Computed values

DFT-r2SCAN gives Ga<sub>2</sub>Al<sub>3</sub>SI<sub>9</sub> in P1, triclinic a formation energy from the elements of -0.71 eV/atom.
r2SCAN+D4 predicts that ScSbS<sub>3</sub> in Pnma, orthorhombic has a formation energy from the elements of -1.27 eV/atom.
r2SCAN+rVV10 predicts that VS<sub>3</sub> in P2<sub>1</sub>/m, monoclinic has a formation energy from the elements of -0.79 eV/atom.
r2SCAN+rVV10 predicts that Cs<sub>2</sub>GeTe<sub>3</sub> in C2/m, monoclinic has a formation energy from the elements of -0.80 eV/atom.
DFT-r2SCAN gives MoON in P-6m2 a formation energy from the elements of -1.09 eV/atom.
r2SCAN+U predicts that V2O3F in Pmma has a formation energy from the elements of -2.67 eV/atom.
When Sb2S3 (stibnite, Pnma) is measured, the formation enthalpy is -151.4 kJ/mol (298.15 K). r2SCAN+D4 predicts that antimony trisulfide in R-3m, rhombohedral has a formation energy from the elements of -0.24 eV/atom.
DFT-r2SCAN predicts that LaYB<sub>4</sub>C<sub>4</sub> in P4/mbm, tetragonal has a formation energy from the elements of -0.53 eV/atom.
r2SCAN+D4 predicts that Bi<sub>2</sub>CdSe<sub>4</sub> in R-3m, rhombohedral has a formation energy from the elements of -0.52 eV/atom.
DFT-r2SCAN predicts that Y<sub>2</sub>BiThO<sub>4</sub> in P4/mmm, tetragonal has a formation energy from the elements of -3.40 eV/atom.
DFT-r2SCAN predicts that In<sub>2</sub>GaAlSe<sub>4</sub> in P3m1, trigonal has a formation energy from the elements of -0.70 eV/atom.
DFT-r2SCAN predicts that Nb<sub>2</sub>VBi in P4<sub>2</sub>/mmc, tetragonal has a formation energy from the elements of 0.05 eV/atom.